Simulation summary

Task: estimate the rev-vdW-DF2 result for a 2D sheet of HfSn₃S₆Se₂ (remark: doubtful: it includes the strain energy of another functional's geometry).
Answer: ΔE_f -0.60 eV per atom

Task: estimate the GGA-PBEsol result for the (100) facet of PtNiGe [Pmmn] (5.6 Å thick film).
Answer: density of states within about 0.2 eV of the Fermi energy 0.579 states/eV per atom

Q: What does GGA-PBEsol give for Al on the Si site in Ge₂Si [C2/m] (25% Al doping)?
A: The a is 13.22 angstrom, the b is 3.975 angstrom, the c-axis length is 5.657 angstrom, the mean dopant–neighbour distance over the 4 closest atoms is 2.464 angstrom and the relative change in volume per atom is 2.076 %.

Q: What does GGA-PBEsol give for a neutral Co antisite on the Ni site in FeCo₂NiB₂ [Cm] (36-atom host supercell)?
A: The density of states within about 0.4 eV of the Fermi energy is 1.009 states/eV per atom, the degree of spin polarisation around E_F is -42.37 %, the total spin moment per cell is 23.25 μ_B and the largest single-site spin moment (m_max) is 1.856 μ_B.

Task: estimate the r²SCAN result for a neutral H interstitial in HfGeSi₄N₈ [I4̄] (28-atom host supercell, chemical potentials taken from the elemental phases) (remark: doubtful: it includes the strain energy of another functional's geometry).
Answer: defect formation energy 1.86 eV

Task: estimate the GGA-PBE result for Si on the C site (next to 2 Mo, 1 Nb and 3 Zr) in Zr₂NbMoC₄ [P1̄] (1/16 substitution).
Answer: a 3.273 angstrom, b 5.635 angstrom, c-axis length 5.623 angstrom, mean dopant–neighbour distance over the 6 closest atoms 2.532 angstrom and relative change in volume per atom 3.429 %

Q: What does LDA give for La on the Hf site in HfZrO₄ (HZO) [P4̄m2] (1/4 substitution) (remark: doubtful: it includes the strain energy of another functional's geometry)?
A: The energy of substitution is 3.26 eV.

Task: estimate the r²SCAN result for the (100) facet of PtNiGeSi [P2₁] (14.6 Å thick film).
Answer: electron work function 4.78 eV

Q: What does HSE06+D3(BJ) give for the (010) facet of LiAsSe₂ [Cc] (13.5 Å thick film)?
A: The ionization potential is 5.53 eV.

Task: estimate the rSCAN result for NaLiGeTeO₆ [R3] (remark: doubtful: it includes the strain energy of another functional's geometry).
Answer: ΔE_f -1.74 eV per atom

Q: What does WC give for Al6As4SbP [Cm] (remark: doubtful)?
A: The CBM effective mass is 0.32 m0.

Task: estimate the r²SCAN result for Al3In3Ga2P6As2 [P1].
Answer: ΔE_f -0.52 eV per atom